| Compound | Case | Theory | Remark | Isotropic hyperfine parameter for ⁶⁹Ga [MHz] | ⁶⁹Ga hyperfine tensor principal component with the smallest absolute value [MHz] | ⁶⁹Ga hyperfine principal value (intermediate in magnitude) [MHz] | Gallium-69 principal hyperfine parameter A of largest magnitude [MHz] |
|---|---|---|---|---|---|---|---|
| non-crystalline InGaZnO4 | Ga atom (neighbours O at 1.82, 1.85, 1.86 and 1.93 Å; nearest metal Zn at 2.88 Å; 4.16 Å from the defect) at an O vacancy (charge +1; the missing O was bonded to 2 In and 1 Ga; nearest metals Ga at 1.9 Å, In at 2.1 Å, In at 3.0 Å, Ga at 3.7 Å and Ga at 3.7 Å) | LAK on r2SCAN geometries | not checked against measurements; a learned potential made the glass; it may ionize in a larger cell; the isotropic part lacks core polarization; this form is never the stable one in HSE06 | 146 | 141 | 142 | 155 |
| non-crystalline Ga2O3 | Ga atom (neighbours O at 1.87, 1.88, 1.95 and 2.01 Å; H at 2.12 Å; nearest metal Ga at 2.63 Å; 1.9 Å from the defect) at an O vacancy holding one H (charge 0; as H on metal; the missing O was bonded to 3 Ga; nearest metals Ga at 1.7 Å, Ga at 1.9 Å, Ga at 2.1 Å, Ga at 2.8 Å and Ga at 3.1 Å) | LAK on r2SCAN geometries | not checked against measurements; a learned potential made the glass; the isotropic part lacks core polarization; this form is never the stable one in HSE06 | 1175 | 1137 | 1140 | 1248 |
| amorphous In-Ga oxide (In:Ga = 1:5) | Ga atom (neighbours O at 1.91, 1.92, 1.95, 2.02 and 2.06 Å; nearest metal Ga at 2.96 Å; 5.12 Å from the defect) at an O vacancy (charge +1; the missing O was bonded to 4 Ga; nearest metals Ga at 1.9 Å, Ga at 2.2 Å, Ga at 2.3 Å, Ga at 2.4 Å and Ga at 3.5 Å) | r2SCAN | not checked against measurements; a learned potential made the glass; it may ionize in a larger cell; this method's Ga and In couplings were 30 to 70% too small in two measured radicals; the isotropic part lacks core polarization; this form is never the stable one in HSE06 | 138 | 135 | 136 | 142 |
| amorphous Ga-Zn oxide (Ga:Zn = 1:1) | Ga atom (neighbours O at 1.83, 1.83, 1.85 and 1.85 Å; nearest metal Ga at 3.04 Å; 4.7 Å from the defect) at an O vacancy holding one H (charge 0; as H on metal; the missing O was bonded to 2 Ga and 1 Zn; nearest metals Ga at 1.6 Å, Ga at 2.0 Å, Zn at 2.2 Å, Ga at 3.3 Å and Ga at 3.5 Å) | HSE06 on r2SCAN geometries | not checked against measurements; a learned potential made the glass; it may ionize in a larger cell; this method's Ga and In couplings were 30 to 70% too small in two measured radicals; the isotropic part lacks core polarization; this form is never the stable one in HSE06 | 78.0 | 76.0 | 76.0 | 82.0 |
| non-crystalline Ga-Zn oxide of metal composition Ga:Zn = 5:1 | Ga atom (neighbours O at 1.83, 1.84, 1.86 and 1.88 Å; nearest metal Zn at 2.93 Å; 4.13 Å from the defect) at an O vacancy (charge +1; the missing O was bonded to 2 Ga and 1 Zn; nearest metals Ga at 1.6 Å, Zn at 2.0 Å, Ga at 2.5 Å, Ga at 2.8 Å and Ga at 3.2 Å) | LAK on r2SCAN geometries | not checked against measurements; a learned potential made the glass; the isotropic part lacks core polarization; this form is never the stable one in HSE06 | 59.2 | 56.6 | 57.0 | 64.0 |
| amorphous oxide with a metal composition of In:Ga:Zn = 1:4:1 | Ga atom (neighbours O at 1.82, 1.84 and 1.85 Å; nearest metal Zn at 3.04 Å; 1.84 Å from the defect) with the most spin in its sphere at an O vacancy (charge +1; the missing O was bonded to 3 Ga; nearest metals Ga at 1.8 Å, Ga at 2.0 Å, Ga at 2.2 Å, Zn at 2.9 Å and Ga at 2.9 Å) | r2SCAN | not checked against measurements; a learned potential made the glass; it may ionize in a larger cell; this method's Ga and In couplings were 30 to 70% too small in two measured radicals; the isotropic part lacks core polarization; this form is never the stable one in HSE06 | 1966 | 1906 | 1907 | 2084 |
| amorphous Ga-Zn oxide (Ga:Zn = 2:1) | Ga atom (neighbours O at 1.81, 1.82, 1.85 and 1.91 Å; nearest metal Zn at 3.08 Å; 3.66 Å from the defect) at an O vacancy (charge +1; the missing O was bonded to 1 Ga and 2 Zn; nearest metals Zn at 1.5 Å, Ga at 2.0 Å, Zn at 2.8 Å, Ga at 3.0 Å and Zn at 3.1 Å) | r2SCAN | not checked against measurements; a learned potential made the glass; this method's Ga and In couplings were 30 to 70% too small in two measured radicals; the isotropic part lacks core polarization; this form is never the stable one in HSE06 | 46.9 | 44.5 | 44.8 | 51.4 |